First-principles data

Formula	Case	Method	Remark	Activation barrier (from the adsorbed state) [eV]	Transition-state energy (relative to the separated reactants) [eV]
amorphous SiO2 with 4.1 OH per nm²	etch step (*O)SiF3 + HF(g) + NH3(g) → *OH + NH3(g) + SiF4(g) (HF breaking the last Si-O back bond, with NH3 as the proton's relay; once the site has reacted with 1 HF), at a site where one Si atom starts bonded to F at 1.56, F at 1.57, F at 1.57, O at 1.59 Å, 1.45 nm² cell	r2SCAN+rVV10	this method missed its lab check on barriers; a barrierless path may exist; a higher saddle may lie on the way; one patch of a glass that a learned potential made; one site of one small amorphous model; the saddle covers only a later part of the step; the surface is metastable, as it has a lower form	0.54	-1.17